crystal & symmetry & system & theory & remark & result \\
\hline
amorphous HfO2 with 6.7 OH per nm² & - & inhibitor layer of isopropanol (bound by iPrOH + OH* → C3H7O* + H2O), 1.19 nm² cell & r2SCAN+rVV10 & this method missed its lab check on layers' densities and losses; one patch of a glass that a learned potential made; the full layer is unfavourable at 200 °C and 100 Pa & saturation coverage (until sites run out or further molecules gain over 0.7 eV less than the first) 5.0 molecules per nm² \\
gaseous VI3⁻ & - & quartet, anion of: vanadium triiodide & ωB97X-D3(BJ) & - & harmonic wavenumber (mode 1 of 6 in ascending order) 32 cm-1; harmonic wavenumber (mode 2 of 6 in ascending order) 33 cm-1; harmonic wavenumber (mode 3 of 6 in ascending order) 71 cm-1; harmonic wavenumber (mode 4 of 6 in ascending order) 146 cm-1; harmonic wavenumber (mode 5 of 6 in ascending order) 275 cm-1; harmonic wavenumber (mode 6 of 6 in ascending order) 275 cm-1 \\
dissociative (e,2e) ionization of gas-phase W(CO)₂(N₂) to N₂⁺ and neutral W(CO)₂ & - & - & ωB97M-V//ωB97X-D3(BJ) & not checked against measurements & thermochemical threshold energy at 0 K 17.13 eV \\
the reaction cyclo[CH(SiH)CHCHCHCH]* → cyclo[CH(Si)CHCHCHCH]* + H* on Si-terminated TiSi(210) (axes b < c < a) & - & - & harmonic transition-state theory on rev-vdW-DF2 & this method missed its lab check on barriers & log10 of the forward rate constant in s⁻¹ (200 °C) 7.5; log10 of the forward rate constant in s⁻¹ (300 °C) 8.5; log10 of the forward rate constant in s⁻¹ (400 °C) 9.2; log10 of the backward rate constant in s⁻¹ (300 °C, per site at unit coverages) 10.2 \\
amorphous In-Ga-O with In:Ga = 1:1 & - & O atom (neighbours Ga at 1.93 Å (which has 4 O), In at 2.08 Å (5 O), In at 2.22 Å (6 O), In at 2.32 Å (6 O); 2.05 Å from the defect) at an O vacancy (charge +2; the missing O was bonded to 4 In; nearest metals In at 2.1 Å, In at 2.2 Å, In at 2.5 Å, In at 2.7 Å and Ga at 3.7 Å) & r2SCAN with a full core hole & such values missed their lab check; a learned potential made the glass & shift of the onset of the O K-edge absorption (relative to the same atom without the defect) 0.13 eV; shift of the centroid of the O K-edge absorption (relative to the same atom without the defect) -0.13 eV \\
amorphous indium gallium zinc oxide with an atomic ratio of In:Ga:Zn = 1:1:2 & - & O atom (bonded to 2 In and 1 Ga at 1.83 to 2.16 Å), defect-free, quenched sample 6 & HSE06 on r2SCAN geometries & such values missed their lab check; a learned potential made the glass & quadrupole coupling C_Q of ¹⁷O 6.13 MHz \\
dissociation of adsorbed SiCl₄ into adsorbed SiCl₃ and Cl on the Co/Si-terminated CoSi(100) surface & - & - & RPBE//rev-vdW-DF2 & not checked against measurements & reaction energy (each species adsorbed separately) -0.98 eV \\
OH-terminated amorphous TiO₂ (4.1 OH nm⁻²) & - & reaction C4H12NOSi* + H* → C4H13NOSi at a full inhibitor layer of bis(dimethylamino)dimethylsilane (bound by SiMe2(NMe2)2 + H* → SiC4H12N* + C2H7N; 2.0 per nm²), 1.46 nm² cell & transition-state theory on r2SCAN+rVV10 & this method missed its lab check on layers' densities and losses; a higher saddle may lie on the way; one patch of a glass that a learned potential made & Arrhenius activation energy of the forward reaction (250 °C) 0.77 eV; log10 of the prefactor of the forward reaction in s⁻¹ (250 °C) 12.0; log10 of the rate constant of the forward reaction in s⁻¹ (250 °C) 4.5; log10 of the reverse rate constant in s⁻¹ (250 °C) 6.0 \\
IrCl₂(ad) + H(ad) → IrCl(ad) + HCl(ad) on IrSi(011) (Si termination, b < a < c) & - & - & harmonic transition-state theory on RPBE//rev-vdW-DF2 & - & log10 of the forward rate constant in s⁻¹ (200 °C, per site at unit coverages) 6.0; log10 of the forward rate constant in s⁻¹ (300 °C, per site at unit coverages) 7.3; log10 of the forward rate constant in s⁻¹ (400 °C, per site at unit coverages) 8.2; log10 of the backward rate constant in s⁻¹ (300 °C, per site at unit coverages) 12.0 \\
wurtzite GaN & P6₃mc, hexagonal & As at the N position neighboring an interstitial H atom, in its lowest form at each charge & HSE06 & not checked against measurements & lowest principal value of the elastic dipole (positive if it expands the crystal) (charge -1, Fermi level at the valence band top) 24.2 eV; middle principal value of the elastic dipole (positive if it expands the crystal) (charge -1, Fermi level at the valence band top) 24.4 eV; highest principal value of the elastic dipole (positive if it expands the crystal) (charge -1, Fermi level at the valence band top) 30.3 eV \\
native cobalt oxide, modelled as wurtzite CoO(0001) with 5.7 bridging OH/nm² & - & reaction MoCl5 → MoCl4* + Cl* at a full inhibitor layer of acetylacetone (enol) (bound by Hacac + OH* → C5H7O2* + H2O; 2.8 per nm²), 1.40 nm² cell, gas at 10 Pa & transition-state theory on HSE06-D3(BJ)//r2SCAN+rVV10 & not checked against measurements; a higher saddle may lie on the way; from a constrained structure, not a true saddle; its electronic state is in doubt; with estimated vibrations & Arrhenius activation energy of the reaction from the adsorbed state (400 °C) 1.50 eV; log10 of the rate constant of the reaction from the adsorbed state in s⁻¹ (400 °C) 2.0; log10 of the forward rate per site in s⁻¹, ignoring the reverse reaction (400 °C) 2.0 \\
P21/c HfO₂ with 12.5% of the cations replaced by Sm, charge-balanced by O vacancies at 3.12% site concentration & - & stress-free, one quasi-random Hf28Sm4O62 cell & HSE06 on r2SCAN+rVV10 geometries & not checked against measurements; 4f levels left out & calculated band gap (counting any defect levels) 5.3 eV \\
amorphous indium gallium zinc oxide with an atomic ratio of In:Ga:Zn = 3:1:2 & - & O atom (bonded to 2 In and 1 Zn at 2.03 to 2.24 Å), defect-free, quenched sample 2 & r2SCAN with semicore states & such values missed their lab check; a learned potential made the glass & quadrupole coupling C_Q of ¹⁷O -2.48 MHz \\
amorphous In-Ga-Zn oxide (In:Ga:Zn = 3:1:1) & - & Ga atom (bonded to 4 O; 3.81 Å from the defect) at interstitial H (charge -1; as a hydroxyl; nearest metals Zn at 2.3 Å, Zn at 2.5 Å, In at 2.5 Å, In at 2.8 Å and Ga at 3.0 Å) & HSE06 on r2SCAN geometries & such values missed their lab check; a learned potential made the glass; metals trap two of the electrons, and in HSE06 such forms are almost never as stable as charge +1; includes a lasting rearrangement of the glass & quadrupole coupling C_Q of ⁷¹Ga -10.3 MHz \\
OH-terminated amorphous SiO₂ (4.1 OH nm⁻²) & - & reaction O-H* + CoCp(CO)2 → O-Co(CO)2* + CpH (CoCp(CO)2 = dicarbonyl(cyclopentadienyl)cobalt), 1.45 nm² cell & optB88-vdW//r2SCAN+rVV10 & not checked against measurements; one patch of a glass that a learned potential made; other bonds change too; the slab has a lower form & reaction energy (from the separated reactants to the adsorbed products) 0.11 eV; reaction energy (from the separated reactants to the separated products) 0.83 eV; desorption energy of the gaseous product 0.72 eV \\
capture of a free electron by vapor-phase ZnH(OH) with dissociation to ZnH⁻ + OH & - & - & ωB97M-V//ωB97X-D3(BJ) & not checked against measurements & thermochemical threshold energy at 0 K 3.52 eV \\